Calculated properties

Compound; Case; Functional; Remark; Result
amorphous indium-gallium oxide (3:1 In:Ga); O atom (neighbours In at 2.11 Å (which has 5 O), In at 2.12 Å (6 O), In at 2.21 Å (6 O), In at 2.45 Å (6 O)), melt-quench model no. 2, without defects, 1 eV smearing, energy calibration from the experimental ZnO peak position; r²SCAN with half a core hole; "such values missed their lab check; a learned potential made the glass"; "onset of the O K-edge absorption (where the cross-section reaches 0.25 Mb) 531.21 eV; centroid of the O K-edge absorption (over 528 to 548 eV) 538.28 eV; peak energy of the O K-edge absorption (1st of 3 peaks) 533.3 eV; peak energy of the O K-edge absorption (2nd of 3 peaks) 539.1 eV; peak energy of the O K-edge absorption (3rd of 3 peaks) 541.0 eV"
amorphous mixed oxide of indium, gallium and zinc in the atomic proportions 1:3:2; O atom (neighbours Ga at 1.84 Å (which has 4 O), Ga at 1.88 Å (5 O), In at 2.15 Å (6 O)), melt-quench model no. 3, without defects, 1 eV smearing, energy calibration from the experimental ZnO peak position; r²SCAN with a full core hole; "such values missed their lab check; a learned potential made the glass"; "onset of the O K-edge absorption (where the cross-section reaches 0.25 Mb) 532.38 eV; centroid of the O K-edge absorption (over 528 to 548 eV) 538.77 eV; peak energy of the O K-edge absorption (1st of 2 peaks) 533.8 eV; peak energy of the O K-edge absorption (2nd of 2 peaks) 538.0 eV"
amorphous mixed oxide of indium, gallium and zinc in the atomic proportions 5:1:3; O atom (neighbours Zn at 1.96 Å (which has 4 O), In at 2.17 Å (6 O), In at 2.26 Å (6 O), In at 2.28 Å (6 O)), melt-quench model no. 1, without defects, 1 eV smearing, energy calibration from the experimental ZnO peak position; r²SCAN with half a core hole; "such values missed their lab check; a learned potential made the glass"; "onset of the O K-edge absorption (where the cross-section reaches 0.25 Mb) 531.66 eV; centroid of the O K-edge absorption (over 528 to 548 eV) 538.28 eV; peak energy of the O K-edge absorption (1st of 4 peaks) 533.9 eV; peak energy of the O K-edge absorption (2nd of 4 peaks) 536.3 eV; peak energy of the O K-edge absorption (3rd of 4 peaks) 538.6 eV; peak energy of the O K-edge absorption (4th of 4 peaks) 542.5 eV"
non-crystalline InGaZnO4; O atom (neighbours Ga at 1.85 Å (which has 4 O), Zn at 1.90 Å (4 O), In at 2.26 Å (6 O), In at 2.32 Å (6 O)), melt-quench model no. 8, without defects, 1 eV smearing, energy calibration from the experimental ZnO peak position; LAK with a full core hole on r²SCAN geometries; "such values missed their lab check; a learned potential made the glass"; "onset of the O K-edge absorption (where the cross-section reaches 0.25 Mb) 532.44 eV; centroid of the O K-edge absorption (over 528 to 548 eV) 538.60 eV; peak energy of the O K-edge absorption (1st of 3 peaks) 534.1 eV; peak energy of the O K-edge absorption (2nd of 3 peaks) 538.0 eV; peak energy of the O K-edge absorption (3rd of 3 peaks) 544.7 eV"
amorphous mixed oxide of indium, gallium and zinc in the atomic proportions 5:1:6; O atom (neighbours Zn at 1.90 Å (which has 4 O), Zn at 1.91 Å (4 O), Zn at 1.98 Å (4 O)), melt-quench model no. 3, without defects, 1 eV smearing, energy calibration from the experimental ZnO peak position; r²SCAN with a full core hole; "such values missed their lab check; a learned potential made the glass"; "onset of the O K-edge absorption (where the cross-section reaches 0.25 Mb) 531.78 eV; centroid of the O K-edge absorption (over 528 to 548 eV) 538.30 eV; peak energy of the O K-edge absorption (1st of 2 peaks) 535.5 eV; peak energy of the O K-edge absorption (2nd of 2 peaks) 544.0 eV"
amorphous mixed oxide of indium, gallium and zinc in the atomic proportions 1:1:4; O atom (neighbours Zn at 1.95 Å (which has 5 O), Zn at 2.02 Å (4 O), Zn at 2.05 Å (4 O), In at 2.09 Å (5 O)), melt-quench model no. 3, without defects, 1 eV smearing, energy calibration from the experimental ZnO peak position; r²SCAN with a full core hole; "such values missed their lab check; a learned potential made the glass"; "onset of the O K-edge absorption (where the cross-section reaches 0.25 Mb) 531.91 eV; centroid of the O K-edge absorption (over 528 to 548 eV) 538.61 eV; peak energy of the O K-edge absorption (1st of 3 peaks) 535.2 eV; peak energy of the O K-edge absorption (2nd of 3 peaks) 542.0 eV; peak energy of the O K-edge absorption (3rd of 3 peaks) 544.8 eV"
amorphous mixed oxide of indium, gallium and zinc in the atomic proportions 3:1:1; O atom (neighbours Ga at 1.91 Å (which has 4 O), Zn at 2.01 Å (4 O), Zn at 2.02 Å (4 O), In at 2.47 Å (6 O)), melt-quench model no. 1, without defects, 1 eV smearing, energy calibration from the experimental ZnO peak position; r²SCAN with half a core hole; "such values missed their lab check; a learned potential made the glass"; "onset of the O K-edge absorption (where the cross-section reaches 0.25 Mb) 532.08 eV; centroid of the O K-edge absorption (over 528 to 548 eV) 538.59 eV; peak energy of the O K-edge absorption (the only peak) 536.8 eV"
amorphous mixed oxide of indium, gallium and zinc in the atomic proportions 1:1:2; O atom (neighbours Ga at 1.84 Å (which has 4 O), Ga at 1.87 Å (5 O), Zn at 2.02 Å (4 O)), melt-quench model no. 4, without defects, 1 eV smearing, energy calibration from the experimental ZnO peak position; r²SCAN with a full core hole; "such values missed their lab check; a learned potential made the glass"; "onset of the O K-edge absorption (where the cross-section reaches 0.25 Mb) 532.54 eV; centroid of the O K-edge absorption (over 528 to 548 eV) 538.75 eV; peak energy of the O K-edge absorption (1st of 3 peaks) 534.7 eV; peak energy of the O K-edge absorption (2nd of 3 peaks) 538.9 eV; peak energy of the O K-edge absorption (3rd of 3 peaks) 541.7 eV"